[r2SCAN] strontium magnesium bismuth phosphide Sr4Mg2Bi3P (Cm, monoclinic): electron band mass = 0.14 m_e
[HSE06] Rb2Na2Cu2SbP (Pm, monoclinic): electron band mass = 0.27 m_e
[LDA] ZrTeHI (R3m, rhombohedral), sheet, 2L: electron band mass = 1.14 m_e
[SCAN] Bi2Sb2STe5 (Cm), sheet, 2 layers: electron band mass = 0.10 m_e
[optPBE-vdW] CsRbSb2S4 (C2): electron band mass = 0.65 m_e
[HSE06] cesium rubidium calcium hydride CsRbCaH4 (Cmcm, orthorhombic): electron band mass = 0.73 m_e
[HSE06] ordered Al0.75Ga0.25O (C2, monoclinic) (remark: doubtful): electron band mass = 0.86 m_e
[r2SCAN] strontium orthosilicate (Fddd, orthorhombic): electron band mass = 0.43 m_e